Calculated properties

a Ga vacancy near the interface of SiO2 on the polar faces of Al0.25Ga0.75N, 5.8 Å into the Al0.25Ga0.75N from interface 1, the metal face, (0001), of Al0.25Ga0.75N against SiO2, at a site bonded to 4 N by r²SCAN (remark: one site in one model; the defect moves or rebonds away from this site; not converged with the cell's size; an unsure charge correction; the same calculation in HSE06 missed its lab check) -> E$_t$ − E$_v$ (+3/+2), Al$_{0.25}$Ga$_{0.75}$N 0.51 eV
Se on the N site of a two-Si-coordinated N dangling bond near the interface of Si$_3$N$_4$ on the polar surfaces of Al$_{0.25}$Ga$_{0.75}$N, 1.8 Å into the amorphous Si3N4 from interface 2, the N face, (000-1), of Al0.25Ga0.75N against Si3N4 by r²SCAN (remark: one site in one model; one charge is only metastable; the glass itself may hold the carrier; the same calculation in HSE06 missed its lab check) -> E$_t$ − E$_v$ (+2/+1), Al$_{0.25}$Ga$_{0.75}$N 0.01 eV